First-principles data

Compound & Space group & Method & Result \\
\hline
lithium chlorite (LiClO$_{2}$) & P4$_{2}$/ncm & HSE & calculated E$_{g}$ 4.39 eV \\
B4 Nb2 Ti1 & Immm & r²SCAN & E$_{f}$ -0.95 eV atom⁻¹ \\